DFT results

Within r²SCAN, a (11-20) slab of ordered AlP0.5As0.5 (#187) (9.1 Å film) is found to have a surface formation energy of 0.0 J/m2.

Within r²SCAN, the (100) surface of La4RuIr (Cmmm) (4.7 Å film) (remark: doubtful) is found to have an electronic density of states near the Fermi level (within about 0.2 eV) of 1.041 states/eV per atom.